First-principles data

Crystal; Theory; Shear modulus [GPa]; Modulus of elasticity in tension [GPa]
γ-tungstia; r2SCAN+U; 48; 104